Simulation summary

formula, space group, case, theory, remark, result
4H-SiC, P63mc, "Mg on Si's site next to interstitial H, 4H polytype, charge -1, on the Si site with 4 C at 1.88 to 1.89 Å", r2SCAN, such values missed their lab check, "initial-state ΔBE(C 1s) vs. defect-free crystal (single atom at r = 1.8 Å from defect center) -0.09 eV; initial-state ΔBE(C 1s) vs. defect-free crystal (single atom at r = 2.0 Å from defect center) -1.43 eV; initial-state chemical shift of the C 1s binding energy with respect to the defect-free host, averaged over 2 atoms located 2.4 Å from the center of the defect -1.60 eV; initial-state chemical shift of the Si 2p binding energy with respect to the defect-free host, averaged over 2 atoms located 2.8 Å from the center of the defect -0.31 eV; initial-state ΔBE(Si 2p) vs. defect-free crystal (single atom at r = 2.9 Å from defect center) -0.57 eV; initial-state ΔBE(Si 2p) vs. defect-free crystal (single atom at r = 3.0 Å from defect center) -0.15 eV"
β-silicon nitride, -, "pair made of a hydrogen interstitial and carbon incorporated on the silicon sublattice (H_i–C_Si), charge -1, atom: N with 1 C at 1.54 Å and 2 Si at 1.75 to 1.76 Å, 1.5 Å from the defect", HSE06 ΔSCF on r²SCAN geometries, such values missed their lab check, nitrogen 1s core-electron binding energy minus its value at the same site in the defect-free lattice -0.17 eV; N 1s core-level shift with respect to the site-averaged pristine bulk value -0.07 eV